Calculated properties

CoBe in Pm-3m by PBE → formation enthalpy -0.3 eV/atom
Co4NaTh4 in Pmmn by r2SCAN+rVV10 → calculated density 9.99 g cm⁻³, E_coh 5.29 eV/atom, DOS(E_F) 0.658 per eV per atom
Bi solute in (001)-oriented Si (+1.3% strain) in contact with Cl at Δμ = −0.23 eV by r2SCAN → surface free energy 0.617 J/m^2, clearing chemical potential -1.01 eV, distance in chemical potential to a phase boundary 0.78 eV, ΔE (segregation) -1.94 eV
ZnTe, doped with 10^20.6 cm⁻³ As and 10^20.5 cm⁻³ In, grown at 1000 °C with anion share 0.25 by HSE (33% exact exchange) defect energies in mass action → common logarithm of the number of holes per cubic centimeter 19.84, log₁₀ of the solute saturation concentration in cm⁻³ 20.55, supersaturation in energy terms 0.103 eV
Ba3NaO6Sb in R-3c by r2SCAN+U, scaled to measurement → E(²E) of Mn⁴⁺ from r2SCAN+U 1.87 eV
Li2ZnHfO4 in P2/c by HSE06 → computed E_g 6.0 eV
BrClGdI in Cmc21 by r2SCAN+rVV10 (remark: the magnetic order is undecided) → maximum local moment m_max 6.99 μ_B, saturation magnetisation μ_0M_s 0.68 T, energy of the lowest non-ferromagnetic order relative to the ferromagnetic state 0.0 meV per magnetic atom
YPtAs in P63/mmc by r2SCAN → calculated density 9.84 g cm⁻³, formation energy ΔE_cp relative to the most competing phases -28 meV/atom, E_coh 5.60 eV/atom, DOS(E_F) 0.23 per eV per atom